DFT results

A surface Ga atom (bonded to 3 O, and to Cl of the adsorbate; 0.3 Å below the adsorbate-free surface's top heavy atom; one of 5 alike) beside reacted TaCl5 (split into Cl4Ta (on Ga and O) and Cl (on Ga)) on bare (010) β-Ga2O3 (adsorbed at a surface density of 0.73 × 10¹⁴ per cm²) was studied in r²SCAN ΔSCF on r²SCAN+rVV10 geometries (remark: its lab check passed, but had no case like this; the surface is metastable, as it has a lower form; other products may be lower), where its Ga 2p3/2 chemical shift referenced to the substrate's own Ga 2p3/2 line equals 0.27 eV, its ΔBE_initial(Ga 2p3/2) vs. substrate peak equals 0.43 eV and its Ga 2p3/2 core-level shift from the substrate line (final-state part only) equals -0.16 eV.

An O atom (bonded to 3 In; 3.78 Å from the defect) at an O vacancy (charge +2; the missing O was bonded to 4 In; nearest metals In at 2.4 Å, In at 2.4 Å, In at 2.5 Å, In at 2.6 Å and Zn at 3.7 Å) in a-InZnO (In:Zn = 5:1) was studied in r2SCAN (remark: not checked against measurements; a learned potential made the glass; without the cell's charged background, about 0.2 eV higher per unit of positive charge; with the core hole its sign may differ), where its initial-state ΔBE(O 1s) vs. the O mean in the defect-free film equals -0.24 eV and its initial-state contribution to the O 1s binding energy shift, referenced to the same atom with no defect present equals 0.21 eV.

rock salt AlN with Ga on 8.33% of the cation sites and La on 8.33% of the cation sites (stress-free, one quasi-random Al40Ga4La4N48 cell) was studied in HSE06 on r²SCAN+rVV10 geometries (remark: not checked against measurements), where its E_VBM − E_VBM(wurtzite), aligned at the anions equals -0.06 eV and its shift of the conduction band minimum from its wurtzite-phase value, referenced to the anions equals 0.12 eV.

Within B2GP-PLYP-D3(BJ)//ωB97X-D3(BJ), the gas-phase ion-pair formation e⁻ + Co(NH2)(iPr-amd) → Co(NH2)⁻ + iPr-amd⁺ (rearranged) + e⁻ (iPr-amd: N,N'-diisopropylacetamidinato) (remark: not checked against measurements) is found to have a minimum energy thermochemically required for the reaction at 0 K of 8.72 eV.

An In atom (bonded to 2 C and Cl, and to O of the surface) of intact adsorbed InMe2Cl on α-cristobalite SiO2(101) slab with single (Q3) silanols at a coverage of 4.9 nm⁻² (adsorbed at a surface density of 0.61 × 10¹⁴ per cm²) was studied in r²SCAN+rVV10, where its In–C bond length equals 2.14 Å, its In–Cl bond length equals 2.49 Å, its bond length between adsorbate In and surface O equals 2.35 Å and its z − z(top heavy atom of the adsorbate-free surface) equals 1.8 Å.

Within harmonic transition-state theory on RPBE//rev-vdW-DF2, the reaction MoCp2Cl2* → Mo(cyclo[CCHCHCHCH])CpCl2* + H* on Mo(110) precovered with 9.1 CO per nm² (1.75 nm² cell) (remark: any barrier to entering the layer is left out; may be too fast, as any rise to the separated fragments isn't counted) is found to have a log10 of the reactive sticking coefficient at 300 °C, neglecting site blocking by the layer of -26.0.

Within optB88-vdW//rev-vdW-DF2, SiH3N(CH3)2 on Si-terminated NbSi2(10-12) with 3.9 preadsorbed N(CH3)2 per nm² (1.53 nm² surface supercell) (remark: the same calculation in rev-vdW-DF2 missed its lab check on clean surfaces; an adsorbed state may be short-lived; it may split as it lands; it binds differently on the clean surface) is found to have a ΔE_ads relative to the clean surface (positive = weaker adsorption) of 1.00 eV.

Within HSE06-D3(BJ)//r²SCAN+rVV10, the reaction O-H* + TiCl4 → O-TiCl3* + HCl (first ligand exchange) on OH/H-terminated Ge(100)-(2×1), one of each per dimer, with all OH groups on the same side of the dimer row (surface cell area 1.28 nm²) (remark: r2SCAN+rVV10 missed its lab check on barriers) is found to have an activation energy with respect to the adsorbed reactant of 0.70 eV, a saddle-point energy relative to the separated reactants of -0.59 eV, a reverse barrier from the adsorbed products of 0.40 eV and an energetic span δE, max(E_j − E_i) with state j after state i, desorption included of 0.70 eV.